First-principles data

CaSb2 (P21/m), r2SCAN structure, axes b < a < c; PBEsol + Boltzmann transport with a constant mean free path (remark: the same calculation in r2SCAN missed its lab check; without dispersion, so weakly bound layers or chains may lie too far apart; a component's sign depends on the scattering that is assumed; so anisotropic that a polycrystal's value can lie far from the mean); direction-averaged initial slope dρ_H/dB of the ordinary Hall resistivity at 295 K (negative if electron-like) 8.59 ×10⁻¹⁰ m³/C
Y-Rh compound YRh₂ (Fd-3m, No. 227), r2SCAN lattice parameters and atomic positions; LAK + Boltzmann transport with a constant mean free path (remark: the same calculation in r2SCAN missed its lab check); ordinary Hall coefficient R0 in the weak-field limit at 295 K (negative for electron-like carriers) 2.30 ×10⁻¹⁰ m³/C
monoclinic PdBi₂, structure optimized with r2SCAN, axes chosen so that a > c > b; r²SCAN + Boltzmann transport with a constant relaxation time (remark: this method missed its lab check on Hall coefficients for a constant mean free path); direction-averaged initial slope dρ_H/dB of the ordinary Hall resistivity at 295 K (negative if electron-like) 2.63 ×10⁻¹⁰ m³/C
anti-CdI2-type Ti₂O, r2SCAN lattice parameters and atomic positions; r²SCAN + Boltzmann transport with a constant relaxation time (remark: this method missed its lab check on Hall coefficients for a constant mean free path; a component's sign depends on the scattering that is assumed); ordinary low-field Hall coefficient RH for B ∥ a at 295 K (negative for electrons) -4.26 ×10⁻¹⁰ m³/C; weak-field ordinary Hall constant at 295 K for a c-axis field (positive if hole-like) -2.14 ×10⁻¹⁰ m³/C; direction-averaged initial slope dρ_H/dB of the ordinary Hall resistivity at 295 K (negative if electron-like) -3.55 ×10⁻¹⁰ m³/C
scandium copper silicide ScCuSi (Pnma, No. 62), at the r2SCAN equilibrium geometry, lattice constants ordered b < a < c; HSE06 + Boltzmann transport with a constant mean free path (remark: the same calculation in r2SCAN missed its lab check); ordinary low-field Hall coefficient RH for B ∥ a at 295 K (negative for electrons) 2.73 ×10⁻¹⁰ m³/C; ordinary low-field Hall coefficient RH for B ∥ b at 295 K (negative for electrons) -3.23 ×10⁻¹⁰ m³/C; weak-field ordinary Hall constant at 295 K for a c-axis field (positive if hole-like) 27.1 ×10⁻¹⁰ m³/C; direction-averaged initial slope dρ_H/dB of the ordinary Hall resistivity at 295 K (negative if electron-like) 8.87 ×10⁻¹⁰ m³/C
AuCd3 (P63cm), r2SCAN structure; PBEsol + Boltzmann transport with a constant mean free path (remark: the same calculation in r2SCAN missed its lab check); ordinary low-field Hall coefficient RH for B ∥ a at 295 K (negative for electrons) 2.64 ×10⁻¹⁰ m³/C; weak-field ordinary Hall constant at 295 K for a c-axis field (positive if hole-like) -2.07 ×10⁻¹⁰ m³/C; direction-averaged initial slope dρ_H/dB of the ordinary Hall resistivity at 295 K (negative if electron-like) 1.07 ×10⁻¹⁰ m³/C
YNiP (P63/mmc), r2SCAN structure; LAK + Boltzmann transport with a constant relaxation time (remark: the same calculation in r2SCAN missed its lab check on Hall coefficients for a constant mean free path); ordinary low-field Hall coefficient RH for B ∥ a at 295 K (negative for electrons) -1.44 ×10⁻¹⁰ m³/C; weak-field ordinary Hall constant at 295 K for a c-axis field (positive if hole-like) 8.34 ×10⁻¹⁰ m³/C; direction-averaged initial slope dρ_H/dB of the ordinary Hall resistivity at 295 K (negative if electron-like) 1.82 ×10⁻¹⁰ m³/C
Ni-Hg compound NiHg₄ (Im-3m, No. 229), r2SCAN lattice parameters and atomic positions; r²SCAN with spin–orbit coupling + Boltzmann transport with a constant relaxation time (remark: the same calculation in r2SCAN missed its lab check on Hall coefficients for a constant mean free path); ordinary Hall coefficient R0 in the weak-field limit at 295 K (negative for electron-like carriers) 4.77 ×10⁻¹⁰ m³/C